DFT results

Q: What does HSE06 on r²SCAN geometries give for hydrogen interstitial at the 90° Shockley partial in cubic silicon (Fd-3m, #227) (Burgers vector 1/6⟨112⟩, line along ⟨110⟩, glide plane (111), core structure: glide set, with the double-period reconstruction, one defect per 15.4 Å of line) (remark: the same calculation in r2SCAN missed its lab check)?
A: The E_b to the dislocation (E_b > 0 attractive), E_F − E_VBM = 0.09 eV is 0.40 eV and the E_b to the dislocation (E_b > 0 attractive), E_F − E_VBM = 0.97 eV is 0.56 eV.

Task: estimate the scalar-relativistic CCSD(T) result for a single gas-phase pair of neutral Fe and Pt atoms (zero of energy at infinitely separated atoms, lowest electronic state obtained) (remark: not checked against measurements; lacks spin-orbit coupling, which matters here; less sure, as one determinant describes the pair poorly).
Answer: pair potential V(r) at r = 1.6 Å 6.091 eV, pair potential V(r) at r = 1.8 Å -0.027 eV and pair potential V(r) at r = 2 Å -2.215 eV

Task: estimate the PBEsol on r²SCAN geometries result for Li migration by the interstitial mechanism in ZrN (Fm-3m) (remark: not checked against measurements).
Answer: migration energy for three-dimensional diffusion 1.48 eV and highest saddle-point energy along the Li diffusion path relative to bulk Li 5.52 eV

Task: estimate the RPBE result for cubic ruthenium aluminide (Pm-3m, #221) (strained along the (110) plane normal, no lateral cell relaxation) (remark: past the first instability in r2SCAN).
Answer: tensile stress (true) at 18% extension 31.3 GPa, tensile stress (true) at 21% extension 32.6 GPa, tensile stress (true) at 24% extension 33.2 GPa, tensile stress (true) at 27% extension 33.1 GPa and tensile stress (true) at 30% extension 32.4 GPa